First-principles data

HSE06 predicts that substitutional C on the Si site at the PdSi(001)/Si(111) interface (1.3×10¹⁴ per cm²) (remark: another sort of site lies lower; an idealized interface; the same calculation in r2SCAN failed its lab check) has an impurity energy at the interface relative to the Si interior of -0.49 eV, an interface segregation energy with respect to a bulk-like site in PdSi of -2.44 eV, an E(impurity in PdSi) − E(impurity in Si) of 1.94 eV and a change in the conduction-band Schottky barrier with dopant segregation (doped − undoped) of 0.00 eV.